Calculated properties

Task: estimate the hybrid DFT (HSE06) result for a C-on-N substitution adjacent to a Ge-on-Al substitution in aluminium nitride (AlN) (charge +1, spin 1/2, about Cs symmetry, nucleus: Al with 3 N at 1.87 to 1.91 Å and 1 C at 1.97 Å, 1.97 Å from the atom with the most spin, mean of 2 alike) (remark: the isotropic part lacks core polarization).
Answer: smallest-magnitude principal component of A(²⁷Al) -9.58 MHz, intermediate-magnitude principal value of the ²⁷Al hyperfine tensor -20.3 MHz and largest-magnitude principal value of the ²⁷Al hyperfine tensor -21.3 MHz

Q: What does hybrid DFT (HSE06) give for a C-on-O substitution adjacent to a Ga-on-Al substitution in alpha-aluminium oxide [R-3c] (charge -1, spin 1/2, about C1 symmetry, nucleus: Al with 5 O at 1.88 to 2.05 Å and 1 C at 1.89 Å, 1.89 Å from the atom with the most spin) (remark: the isotropic part lacks core polarization)?
A: The smallest-magnitude principal component of A(²⁷Al) is -13.9 MHz, the intermediate-magnitude principal value of the ²⁷Al hyperfine tensor is -22.6 MHz and the largest-magnitude principal value of the ²⁷Al hyperfine tensor is -23.2 MHz.